Computed values

| Formula | System | Theory | Remark | Result |
|---|---|---|---|---|
| an O vacancy with added S near the interface of amorphous Al2O3 on amorphous InGa3Zn2O8 | 0.7 Å into the amorphous Al2O3 from interface 1 | HSE06 | one site in one model; a lower structure may be missing; includes a wider rearrangement of the stack; an unsure charge correction; its depth differs with its charge; not checked against measurements | energy required to remove the S atom to a free neutral atom at fixed defect charge +2 3.03 eV; E$_{bind}$ of S (isolated-atom reference, positive = stable against loss of the atom), E$_F$ at mid-gap of amorphous InGa$_3$Zn$_2$O$_8$ 3.03 eV |
| O vacancy with added S near the amorphous HfO$_2$/amorphous InGaZn$_4$O$_7$ interface | d$_{int}$ = 0.2 Å (in a-HfO$_2$, from interface #1) | HISS | one site in one model; not checked against measurements | energy required to remove the S atom to a free neutral atom at fixed defect charge 0 5.79 eV |
| an O vacancy with added S near the interface of amorphous SiO2 on amorphous InGaZnO4 (model 2) | 1.2 Å into the amorphous InGaZnO4 from interface 1 | HSE06 | one site in one model; includes a wider rearrangement of the stack; not checked against measurements | energy required to remove the S atom to a free neutral atom at fixed defect charge 0 5.01 eV |
| an O vacancy with added S near the interface of amorphous Al2O3 on amorphous In3GaZn2O8 | 0.4 Å into the amorphous In3GaZn2O8 from interface 1 | HSE06 | one site in one model; a lower structure may be missing; the passivant doesn't stay bonded at the defect; includes a wider rearrangement of the stack; an unsure charge correction; not checked against measurements | energy required to remove the S atom to a free atom, with the Fermi level at the VBM of amorphous In$_3$GaZn$_2$O$_8$ 6.20 eV; E$_{bind}$ of S (isolated-atom reference, positive = stable against loss of the atom), E$_F$ at mid-gap of amorphous In$_3$GaZn$_2$O$_8$ 3.93 eV |
| O vacancy with added S near the amorphous HfO$_2$/amorphous In$_2$O$_3$ interface | d$_{int}$ = 2.0 Å (in a-HfO$_2$, from interface #1) | HSE06 | one site in one model; not checked against measurements | energy required to remove the S atom to a free neutral atom at fixed defect charge 0 3.96 eV |
| an O vacancy with added S near the interface of amorphous Al2O3 on amorphous InGaZn4O7 | 0.1 Å into the amorphous Al2O3 from interface 1 | HSE06 | one site in one model; a nearby site is lower; a lower state of another sort isn't counted; a lower structure may be missing; the defect moves or rebonds away from this site; its depth differs with its charge; not checked against measurements | energy required to remove the S atom to a free neutral atom at fixed defect charge +2 2.33 eV; energy required to remove the S atom to a free atom, with the Fermi level at the VBM of amorphous InGaZn$_4$O$_7$ 3.98 eV; E$_{bind}$ of S (isolated-atom reference, positive = stable against loss of the atom), E$_F$ at mid-gap of amorphous InGaZn$_4$O$_7$ 2.33 eV |
| Si dangling bond (backed by three N) with added S near the interface of SiO2 on Si3N4 | d$_{int}$ = 2.0 Å (in a-Si$_3$N$_4$, from interface #1) | r2SCAN | one site in one model; the site was built around H, so may be tight; a lower structure may be missing; the passivant also bonds to other atoms; not checked against measurements | energy required to remove the S atom to a free neutral atom at fixed defect charge +1 3.65 eV; energy required to remove the S atom to a free atom, with the Fermi level at the VBM of amorphous Si$_3$N$_4$ 3.65 eV |
| O vacancy with added S near the amorphous Al$_2$O$_3$/amorphous InGaZnO$_4$ interface | d$_{int}$ = 0.2 Å (in a-InGaZnO$_4$, from interface #1) | r2SCAN | one site in one model; a lower structure may be missing; includes a wider rearrangement of the stack; not checked against measurements | energy required to remove the S atom to a free atom, with the Fermi level at the VBM of amorphous InGaZnO$_4$ 4.94 eV; E$_{bind}$ of S (isolated-atom reference, positive = stable against loss of the atom), E$_F$ at mid-gap of amorphous InGaZnO$_4$ 3.43 eV |
| Si dangling bond (backed by two Ge and one Si) with added S near the interface of HfO2/SiO2 on Si0.75Ge0.25(001) strained to Si | 0.6 Å deep in Si$_{0.75}$Ge$_{0.25}$ from interface 4, the bottom (001) face of Si$_{0.75}$Ge$_{0.25}$ in contact with SiO$_2$ | HSE06 | one site in one model; the site was built around H, so may be tight; a lower structure may be missing; the passivant also bonds to other atoms; not checked against measurements | energy required to remove the S atom to a free neutral atom at fixed defect charge +1 3.32 eV; energy required to remove the S atom to a free neutral atom at fixed defect charge -1 3.78 eV; energy released on binding a free S atom when E$_F$ lies at the top of the Si$_{0.75}$Ge$_{0.25}$ valence band 3.28 eV; binding energy relative to an isolated S atom with the Fermi level at midgap of Si$_{0.75}$Ge$_{0.25}$ (positive = bound) 3.74 eV; energy released on binding a free S atom with the Fermi level at the bottom of the Si$_{0.75}$Ge$_{0.25}$ conduction band 3.78 eV |
| an O vacancy with added S near the interface of amorphous HfO2 on amorphous In3GaZn2O8 | 0.5 Å into the amorphous In3GaZn2O8 from interface 1 | r2SCAN | one site in one model; a lower structure may be missing; not checked against measurements | energy required to remove the S atom to a free neutral atom at fixed defect charge +2 2.46 eV; energy required to remove the S atom to a free atom, with the Fermi level at the VBM of amorphous In$_3$GaZn$_2$O$_8$ 2.46 eV; E$_{bind}$ of S (isolated-atom reference, positive = stable against loss of the atom), E$_F$ at mid-gap of amorphous In$_3$GaZn$_2$O$_8$ 3.05 eV |